Simulation summary

FePd6Bi (space group No. 123) by r²SCAN -> bulk modulus 160 GPa
Ta3Ni4 (space group No. 139) by r²SCAN -> bulk modulus 231 GPa
Ge2V2O7 (space group No. 15) by r2SCAN+U -> bulk modulus 100 GPa
Mn3RhAs4 (space group P2/m) by r²SCAN -> bulk modulus 90 GPa